DFT results

- hydroxylated m-ZrO2(-111) at a bridging OH coverage of 4.5 nm⁻², surface O atom (bonded to 3 Zr, and to Hf of the adsorbate; 0.9 Å below the adsorbate-free surface's top heavy atom) beside intact adsorbed HfF4, coverage 0.75 per nm²: r2SCAN+rVV10 (remark: a bond of the surface opens) shortest O–Zr bond length 2.24 Å, maximum O–Zr bond length 2.30 Å, distance from surface O to the bonded Hf atom of the adsorbate 2.14 Å